Computed values

At the HSE06 level, free-standing monolayer GaSe (remark: such values missed their lab check) shows a valence band maximum relative to the vacuum level of -6.31 eV.

At the PBE0-D3(BJ)//ωB97X-D3(BJ) level, the gas-phase dissociative electron attachment e⁻ + CoCp(C2H4) → Co(C2H4) + Cp⁻ (remark: not checked against measurements; a ground state's spin is unsure) shows a thermochemical threshold energy at 0 K of 2.21 eV.

At the vdW-DF2 level, adsorbed ethanol on the bare (111) surface of copper (coverage 1.14 per nm², intact) shows a shortest bond from adsorbate O to surface Cu of 2.38 Å.

At the r2SCAN level, the N-for-O substitution in amorphous In-Ga oxide with 2 In to every 1 Ga (at an O site originally bonded to In at 2.08 Å, In at 2.14 Å, In at 2.15 Å, In at 2.40 Å) (remark: a learned potential made the glass; not checked against measurements, and a related check on crystals missed; the RPA puts such levels lower in energy; one site in one model) shows a transition level below conduction band (+1/-1) of 0.72 eV.

At the LAK on r²SCAN geometries level, a Zn atom (bonded to 4 O at 1.90 to 2.13 Å) in amorphous InGaZnO4 of low density (4.75 g/cm³) (defect-free, quenched sample 5) (remark: such values missed their lab check; a learned potential made the glass) shows a quadrupole coupling C_Q of ⁶⁷Zn of 23.0 MHz.

At the r²SCAN+rVV10 level, the (11-20) 180° domain wall in wurtzite Al0.750Sc0.250N (the armchair inversion boundary, one random arrangement of 240 sites) (remark: not checked against measurements) shows a wall energy of 250 mJ/m² and a mean barrier for the wall to move one step, held flat of 197 mJ/m².

According to LC-ωPBE-D3(BJ)/SMD//B3LYP-D4, aq. H2O2 oxidation of Ge(SiH3)(OH)2-SiH3 (Ge-Si bond, SiGe cluster model) (6 further explicit waters, etchant at 1 mol/L, multistep oxidation) (remark: this method missed its lab check; no saddle was found, so a constrained structure stands in for it) has a Gibbs energy of the second transition state relative to the separated reactants (Ge-Si breaks, 25 °C) of 75.5 kJ/mol.

According to rev-vdW-DF2, a parallel bilayer of HfS2 on H-MoTe2 midway between AbA BcA and AbA CaB stacking (sites lettered from the bottom, anions in capitals, strained to a common lattice) (remark: not checked against measurements; rough, as the gap is nearly or fully closed) has an electrostatic potential step (vacuum above minus below) of -291.1 mV.

According to HSE06 on r²SCAN+rVV10 geometries, a slab model of the orthorhombic Pca21 Hf0.5Zr0.5O2 (010) surface (free-standing, 4 cation layers) (polar axis c, Hf and Zr in alternate planes, with 2 H2O taken up on each face per 27 Å² cell) (remark: not checked against measurements; sensitive to the arrangement of H) has a magnitude of the difference between its faces' vacuum levels of 0.00 eV and a change in ionisation energy from the bare film (from the bulk band edge, mean of both faces) of -0.68 eV.

At the transition-state theory with Eckart tunneling on ωB97M-V//ωB97X-D3(BJ) level, BCl3 + Zn(C2H5)2 → BCl2CH2CH3 + Zn(C2H5)Cl (gas-phase ligand exchange) (remark: not checked against measurements) shows a log10 of the reaction probability per collision (100 °C, high-pressure limit) of -7.9, a log10 of the reaction probability per collision (200 °C, high-pressure limit) of -7.4, a log10 of the reaction probability per collision (300 °C, high-pressure limit) of -7.1 and a log10 of the reaction probability per collision (400 °C, high-pressure limit) of -6.8.

According to r²SCAN+rVV10, AsH3 adsorbed on the bare (111) facet of Pt (coverage 0.94 per nm², intact) (remark: this method missed its lab check; at best metastable, as a reacted form is lower in r2SCAN+rVV10) has an adsorption energy (negative if bound) of -1.59 eV.

According to optB88-vdW//rev-vdW-DF2, the reaction BH2N(C(CH3)(NCH3))(CH3)* → Me-amd* + BH2* on Ru(10-11) (Me-amd: N,N'-dimethylacetamidinate) (remark: not checked against measurements) has a reaction energy (each species adsorbed separately) of 0.02 eV.

According to r2SCAN, H_i in a-In-Ga-O (In:Ga = 1:2) (charge -1, with H bonded to In at 1.81 Å, Ga at 1.90 Å, and 2.46 Å from the nearest O) (remark: a learned potential made the glass; this method's wavenumbers just missed their lab check) has a highest harmonic wavenumber of H of 1580 cm-1 and a Bader charge of H of -0.48 e.

At the transition-state theory on optB88-vdW//r²SCAN+rVV10 level, the reaction MoCl5 → MoCl4* + Cl* at a full inhibitor layer of p-toluidine (bound by toluidine → C7H8N* + ½ H2; 2.0 per nm²), less one molecule per cell, on clean Mo(110) surface (1.54 nm² cell, gas at 10 Pa) (remark: not checked against measurements; an upper limit; with estimated vibrations) shows a log10 of the reaction probability per collision (400 °C) of 0.0.

According to PBEsol ΔSCF on r²SCAN+rVV10 geometries, an N atom (in N2, which has no bond to the surface; bonded to N; one of 2 alike) of reacted N2O (split into N2 (with no bond to the surface) and O (on Si)) on (2×1)-reconstructed Si0.5Ge0.5(100) with each dimer atom capped by a single H (coverage 0.82 per nm²) (remark: not checked against measurements; one random arrangement of the alloy; other products may be lower; less sure, as electrons probably drifted into a level that the hole pulls down; a charge-transfer final state, so the main line may lie higher) has a core-level N 1s binding-energy shift (relative to N bonded to N in gaseous N2O) of -2.76 eV.

At the r²SCAN-D4//ωB97X-D3(BJ) level, the gas-phase dissociative ionization e⁻ + AlMe2(SiCl3) → AlMe(SiCl3) + CH3⁺ + 2 e⁻ (remark: not checked against measurements) shows a thermochemical threshold energy at 0 K of 13.35 eV.

According to rev-vdW-DF2 on r²SCAN+rVV10 geometries, one He atom in borophosphosilicate glass (Si28B6P4O75, B:P:Si = 3:2:14) (at one cell's lowest site, centred 3.08 Å from the nearest atom of the undisturbed glass, closest contact He to O 3.08 Å) (remark: not checked against measurements; the glass is a bond-switching model) has a solution energy (from the free gas, negative if bound) of -0.06 eV.

At the ωB97M-V//ωB97X-D3(BJ) level, the vapor-phase elimination of atomic F from IrF2(NH2) to give IrF(NH2) (remark: not checked against measurements; a ground state's spin is unsure) shows a bond dissociation energy at 0 K of 3.75 eV.

At the PBEsol level, calcium and niobium co-doped tetragonal-phase HfO2 (P42/nmc), at 3.12% and 6.25% of cation sites, respectively (stress-free, one quasi-random Hf29Nb2CaO64 cell) (remark: not checked against measurements; the tetragonal cell is distorted, and is tetragonal only on average) shows a mean optical permittivity of 5.26.

At the rev-vdW-DF2 on r²SCAN+rVV10 geometries level, Ti (single atom) / free-standing pristine 1L GaSe (remark: the same calculation in r2SCAN+rVV10 missed its lab check; the highest hop lies on one face, not in the crossing) shows an energy relative to the free atom (at the transition state for passing through) of -1.52 eV.

According to LDA, polar orthorhombic ZrO2 (space group 29) with cation-site Ca at 3.12% and compensating O vacancies on 1.56% of the O sublattice (clamped to the polar phase's (111) plane at -3% biaxial strain, in its own lowest orientation, one quasi-random Zr31CaO63 cell) (remark: not checked against measurements) has a shortest edge of the pseudocubic cell of 4.985 Å, a middle edge of the pseudocubic cell of 5.003 Å and a longest edge of the pseudocubic cell of 5.150 Å.

According to r²SCAN+rVV10, the reaction O-H* + MoO2Br2 → O-MoOBr2(OH)* on amorphous SiO2 with 4.1 OH/nm² (1.45 nm² cell) (remark: not checked against measurements; one patch of a glass that a learned potential made; the slab has a lower form) has a reaction energy (from the separated reactants to the adsorbed products) of -0.39 eV.

At the LAK + defect scattering theory level, substitutional O (O_Re) in the off-centre configuration in Re2Al in I4/mmm, #139 (remark: not checked against measurements) shows a residual resistivity in the dilute limit (averaged over directions) of 34.9 μΩ cm per at.%.

At the PBEsol level, polar orthorhombic Hf0.5Zr0.5O2 (space group 29) with cation-site La at 6.25% and compensating O vacancies on 1.56% of the O sublattice ((001) film at +1% biaxial strain, one quasi-random Hf15Zr15La2O63 cell, uniform polarization reversal with oxygen crossing the cation planes, through Pbcm) (remark: the same calculation in r2SCAN+rVV10 missed its lab check; real films switch at far lower fields) shows an intrinsic coercive field from the path's steepest slope (forward) of 16.4 MV/cm and an intrinsic coercive field from the path's steepest slope (backward) of 16.1 MV/cm.